Simulation summary

[LDA] stishovite (SiO₂) in P4₂/mnm, tetragonal, (110)-oriented surface, 11.8 Å thick layer (remark: doubtful: it includes the strain energy of another functional's geometry): surface energy = 1.82 J/m²; vs measured: SiO2 (amorphous): mean surface energy = 0.259 J/m² (296 K, surface in air, HF solution calorimetry)